Calculated properties

When rhombohedral As2Ga4NP (R3m) is calculated with DFT (PBEsol), the density of states within about 0.2 eV of the Fermi level is 0.070 states/eV per atom.
When rhombohedral As2Ga5Sb3 (R3m) (-0.75% biaxial strain in the (0001) plane) is calculated with DFT (r2SCAN), the density of states within about 0.2 eV of the Fermi level is 0.021 states/eV per atom, the energy relative to the unstrained cell is 1.379 meV/atom and the mean in-plane stress, positive in tension is -1.039 GPa.